Computed values

With transition-state theory on HSE06-D3(BJ)//r2SCAN+rVV10, we obtain for the reaction O-[C3H9Si]* + MoO2Cl2 → O-MoO2Cl* + [C3H9Si]Cl at a full inhibitor layer of (dimethylamino)trimethylsilane (bound by SiMe3(NMe2) + H* → SiC3H9* + C2H7N; 2.8 per nm²), less one molecule per cell, on amorphous SiO2 with 4.1 OH/nm² (1.45 nm² cell, gas at 10 Pa) (remark: not checked against measurements; one patch of a glass that a learned potential made; the slab has a lower form; with estimated vibrations) a log10[k(400 °C)/s⁻¹] for the adsorbed precursor state reacting of 1.3.
Calculations on the reaction Ru(dmbd)(CO)3 → RuC9H10O3(NH2)* (in which the surface's Si-N bond parts, with what it took from the surface in brackets; Ru(dmbd)(CO)3 = tricarbonyl(2,3-dimethylbutadiene)ruthenium) at a full inhibitor layer of acetylacetone (enol) (bound by Hacac + NH2* → C5H7O2* + NH3; 3.4 per nm²), less one molecule per cell, on amorphous Si3N4 with 4.3 NH2 and 4.3 NH per nm² (1.16 nm² cell, gas at 10 Pa) with transition-state theory on HSE06-D3(BJ)//r2SCAN+rVV10 (remark: not checked against measurements; its edge-sharing tetrahedra may be unusually reactive; one patch of a glass that a learned potential made; the slab has a lower form; with estimated vibrations) yield a log10[k(250 °C)/s⁻¹] for the adsorbed precursor state reacting of -6.1.